First-principles data

Calculations on a neutral Ga-on-Rh antisite (Ga_Rh) in Ga1 Mg2 Rh1 [P63/mmc] (32-atom simulation cell) with r2SCAN+SOC yield a N(E) within ~0.4 eV of EF of 0.412 states/eV per atom.
With HSE, we obtain for the (101) surface of Tl2SeBr6 [I4/m] (5.9 Å film) a calculated minimum vertical band gap of 3.063 eV.
Calculations on In3 Sb2 [P-3m1] with vdW-DF-cx yield a N(E) within ~0.2 eV of EF of 0.356 states/eV per atom.
Calculations on Cd2 Hg1 S1 Se2 [P3m1] with Stillinger-Weber (force field) yield a GH of 29.26 GPa, a Young's modulus (Voigt–Reuss–Hill average) of 74.77 GPa, a C11 of 97.53 GPa, a C12 of 35.88 GPa, a C13 of 33.78 GPa and a C33 of 102.5 GPa.
With SOGGA, we obtain for Ag2 Au4 Pt9 [P-1] (remark: doubtful: it includes the strain energy of another functional's geometry) a formation energy from the elements of 0.01 eV atom⁻¹.
With mBEEF, we obtain for a neutral Ga monovacancy (V_Ga) in Ca3 Ga1 N1 [Pm-3m] (35-atom simulation cell) a N(E) within ~0.4 eV of EF of 0.585 states/eV per atom.
Calculations on In1 N4 Sc1 Y2 (100) [Pmm2] (t_film = 11.9 Å) with HSEsol yield an IP of 4.01 eV.
With HISS+SOC, we obtain for the (100) surface of CsAc2F7 [Cmmm] (11.6 Å film) a calculated electronic band gap of 8.09 eV.
With r²SCAN, we obtain for a Li substitutional on Al (Li_Al) in MoSi2-type Au2Al (1 of 9 replaced) a N(E) within ~0.4 eV of EF of 0.228 states/eV per atom.
Calculations on Ag2 Al1 F5 (100) [Immm] (t_film = 9.2 Å) with HSE yield a calculated minimum vertical band gap of 3.643 eV.
Calculations on YGeBi [Cmcm] with SevenNet-0 (machine-learned potential) yield a formation energy from the elements of -0.57 eV atom⁻¹.
Calculations on Ge1 O8 Si1 Sr4 [Pc] with AM05 (remark: doubtful: it includes the strain energy of another functional's geometry) yield a formation energy from the elements of -2.90 eV atom⁻¹.